{"compound": "elementary step SiH(CH3)2* + * → Si(CH3)2* + H* on Ru(0001)", "method": "RPBE//rev-vdW-DF2", "activation energy from the adsorbed reactant [eV]": 0.06}
{"compound": "the reaction CH2NH* → CH2* + NH* on Mo(110)", "method": "optB88-vdW//rev-vdW-DF2", "remark": "the same calculation in rev-vdW-DF2 missed its lab check", "activation energy from the adsorbed reactant [eV]": 0.71, "TS energy vs. gas-phase reactant [eV]": -1.85}